formula; space group; case; functional; remark; result
(001)-oriented fluorinated monoclinic HfO2 with 7.6 bridging F per nm², then modified by 0.9 exchanges per nm² of O for 2 F; -; recoil ejection of HfF from the surface, 16.03 eV recoil of HfF as a whole along the outward surface normal, with 3 Hf-O and 3 Hf-F bonds to the surface and Hf 1.70 Å below the highest atom, 1.06 nm² cell, 0 K, single trajectory; r2SCAN molecular dynamics; may be off, as the trajectory didn't conserve energy well; "increase in potential energy at t = 140.45 fs 8.83 eV; increase in potential energy at t = 171.56 fs 9.18 eV; increase in potential energy at t = 201.56 fs 10.25 eV; increase in potential energy at t = 231.56 fs 10.57 eV; increase in potential energy at t = 266.17 fs 9.69 eV; increase in potential energy at t = 303.17 fs 10.17 eV"
H-terminated Si(001)-(2×1); -; neutral Sb atom on Si's site, 2.36 nm² supercell; r2SCAN+rVV10; a state is metallic, and so sensitive to the k-mesh; mean length of the Sb atom's bonds to the host (in the ninth atomic layer) 2.56 Å
W; #229; ordered alloy formed by replacing 1 out of every 16 W atoms with Cu, W15Cu (Pm-3m), neutral cell, [100] uniaxial tension with lateral and shear stresses relaxed; DFT-PBEsol; -; "true axial stress σt under 1% tensile strain 3.62 GPa; true axial stress σt under 2.5% tensile strain 8.55 GPa; true axial stress σt under 5% tensile strain 15.5 GPa; true axial stress σt under 7.5% tensile strain 20.6 GPa; true axial stress σt under 10% tensile strain 23.0 GPa; true axial stress σt under 12.5% tensile strain 23.3 GPa"
alpha-quartz SiO2; #154; Hf-for-Si substitution next to the O self-interstitial (Hf_Si–O_i), ground-state structure at each charge state q; DD-r2SCAN; not checked against measurements; "lowest principal elastic dipole moment at charge 0 (positive sign: defect expands the lattice) 2.4 eV; intermediate eigenvalue of the elastic dipole tensor in charge state 0 (positive for lattice expansion) 8.2 eV; elastic dipole tensor, max. principal value (q = 0, > 0 for expansion) 10.7 eV"
perovskite SrZrO3 with 1 In for Zr and 1 Nb for Zr in 8 formula units; -; lowest arrangement found, stress-free, space group P-1, pseudocubic axes a ≤ b ≤ c; PBEsol on r2SCAN+rVV10 geometries; not checked against measurements; "average BEC of Nb along a 7.29 e; mean Born effective charge Z*bb of Nb 7.22 e; avg. Nb Born effective charge (BEC, cc component) 6.65 e; average BEC of In along a 3.73 e; mean Born effective charge Z*bb of In 3.76 e; avg. In Born effective charge (BEC, cc component) 4.11 e"
amorphous Si3N4 with 4.3 NH2 and 4.3 NH per nm²; -; "etch step (*N)SiF3 + HCl(g) → *NH + SiClF3(g) (HCl breaking the last Si-N back bond; once the site has reacted with 2 HF), at the Si that starts bonded to F at 1.58, F at 1.58, F at 1.58 and N at 1.67 Å, whose 1.67 Å bond breaks, 1.16 nm² cell"; transition-state theory on RPBE//r2SCAN+rVV10; "r2SCAN+rVV10 missed its lab check on barriers; a higher saddle may lie on the way; a proton is already shared or passed in the adsorbed state; its edge-sharing tetrahedra may be unusually reactive; one patch of a glass that a learned potential made; one site of one small amorphous model; the surface is metastable, as it has a lower form; this method's largest rise lies between other states"; "common logarithm of the rate coefficient in s⁻¹ for crossing the barrier from the adsorbed state at 25 °C -9.4; common logarithm of the rate coefficient in s⁻¹ for crossing the barrier from the adsorbed state at 250 °C -0.1; common logarithm of the rate coefficient in s⁻¹ for crossing the barrier from the adsorbed state at 600 °C 4.9"
one excess Ni atom in hydrogenated a-Si with 10% H; -; Fermi energy at midgap; r2SCAN+rVV10 on r2SCAN geometries; "not checked against measurements; a learned potential made the glass"; most stable charge state 0.00 e
InP; F-43m; Mn on In's site at the coherent twin boundary on (111), a rotation twin, charge -1, relative to its site in the bulk on the polar fault's lower-energy side; r2SCAN (VASP); "not checked against measurements; a relaxation didn't converge; uncertain by about 0.005 eV from the potential step across the fault"; "site energy at 1.3 Å from the fault center toward the anion face (hexagonal stacking) 0.005 eV; relative energy of the site with local cubic stacking 2.1 Å from the fault midplane on the cation-face side 0.022 eV; site energy at 4.7 Å from the fault center toward the anion face (cubic stacking) -0.001 eV; relative energy of the site with local cubic stacking 5.6 Å from the fault midplane on the cation-face side 0.016 eV"
bare Ta(110); -; O atom (bonded to 3 Ta of the surface) of reacted CO2 (split into CO (on Ta) and O (on Ta)), coverage 0.81 per nm²; RPBE ΔSCF on r2SCAN+rVV10 geometries; "not checked against measurements; other products may be lower"; BE(O 1s) + Φ(adsorbate-free surface) − BE(O 1s, O bonded to C in CO2 gas) -6.16 eV
otherwise H-covered Si(001)-2×1; -; reaction GeH3CH3(g) → GeH2CH3* + H* (dissociative adsorption) at neighbouring atoms of two dimers in one row (bare Si and bare Si), 2.36 nm² cell; r2SCAN+rVV10; not checked against measurements; "binding energy before reaction (negative if bound) -0.35 eV; ΔE_rxn from the separated reactants to the product -2.63 eV"
h-BN; P63/mmc; interstitial Cu, in the growth that favours it most, with chemical potentials relative to the elements of 0 eV for Cu; r2SCAN+rVV10 with HSE06 band edges; "a lower state may be missing; the defect may not keep this charge in a larger cell; an unsure finite-size correction; not checked against measurements"; E_f(q = +2, EF = E_VBM) 1.27 eV
amorphous Ga-Zn-O with Ga:Zn = 1:1; -; "O atom (neighbours Ga at 1.87 Å (which has 4 O), Ga at 1.88 Å (3 O), Ga at 1.91 Å (4 O); 3.26 Å from the defect) at an O vacancy holding one H (charge 0; as H on metal; the missing O was bonded to 1 Ga and 2 Zn; nearest metals Zn at 1.6 Å, Ga at 1.9 Å, Zn at 1.9 Å, Ga at 3.3 Å and Ga at 3.4 Å)"; DFT-r2SCAN; "a learned potential made the glass; this form is never the stable one in HSE06"; "atomic s spin population ρs in the PAW sphere 0.013 electrons; atomic p spin population (PAW sphere) 0.058 electrons"